Crystal & Symmetry & Method & Remark & E$_{mix}$ (ref. Mo$_2$P and Mo$_2$C, both I4/mcm) [meV/atom] \\
\hline
tetragonal Mo$_8$C$_3$P & P422 & DFT (r2SCAN) & doubtful: the cell and its end members may not have kept one structure & 51.96 \\
tetragonal Mo$_4$CP & I422 & optB88-vdW & doubtful: it includes the strain energy of another functional's geometry & 116.2 \\